We ran r2SCAN on an O atom (bonded to 1 In, 1 Ga and 2 Zn at 1.83 to 2.24 Å) in amorphous InGaZnO<sub>4</sub> cooled from the melt at 270 K/ps (defect-free, quenched sample 3) (remark: such values missed their lab check; a learned potential made the glass) and found that its ¹⁷O C_Q is 2.76 MHz and its EFG tensor asymmetry is 0.49.